tetragonal In4ScN5 (I-4m2) | B3PW91 | computed direct band gap: 1.581 eV
InAl3PAs3 (Pmm2) | HSE12s | computed direct band gap: 1.980 eV
rhombohedral CsBrCl2 (R-3m) | GW (G0W0@r²SCAN) | computed direct band gap: 5.566 eV
cubic GaCuC4N4 (P-43m), uniaxial strain ∥ [111]: +1.5%, transverse dimensions constant | DD-RSH-CAM (remark: doubtful: differences from other cells or methods may come from unequal k-meshes, smearings or other settings) | computed direct band gap: 7.480 eV
ZnO2 (Pa-3) | HSE06 | computed direct band gap: 4.630 eV
orthorhombic AgPS (Pnma) | r2SCAN | computed direct band gap: 0.490 eV
monoclinic AgSrO2 (C2/m), uniaxial [001] strain of +2.4% | HSE06 | computed direct band gap: 1.710 eV
tetragonal Bi2O2Se (I4/mmm), under biaxial strain of +1.5% in the (110) plane | HSE06 | computed direct band gap: 2.020 eV | strain energy: 4.017 meV/atom | average of the two in-plane principal stresses (tension taken as positive): 2.452 GPa
orthorhombic AlGaScN3 (Imm2) | GW (G0W0@r²SCAN) | computed direct band gap: 3.559 eV
tetragonal TiAg4Se4 (I-42m) | HSE06 | computed direct band gap: 2.403 eV
hexagonal NbKTe2 (P-6m2) | HSE06 | computed direct band gap: 0.942 eV
monoclinic MoHgO4 (C2/c), under biaxial strain of +2.4% in the (100) plane | DD-RSH-CAM | computed direct band gap: 4.930 eV